Computed values

When an O atom (bonded to 1 In, 1 Ga and 2 Zn; 2.86 Å from the defect) at an O vacancy holding two H (charge 0; as two H on metals; the missing O was bonded to 3 In and 1 Zn; nearest metals In at 2.1 Å, In at 2.3 Å, Zn at 2.3 Å, In at 2.4 Å and Zn at 2.9 Å) in InGaZnO<sub>4</sub> with an amorphous structure is calculated with LAK on r2SCAN geometries (remark: such values missed their lab check; a learned potential made the glass; includes a lasting rearrangement of the glass), the nuclear quadrupole coupling constant C_Q of ¹⁷O is 3.56 MHz.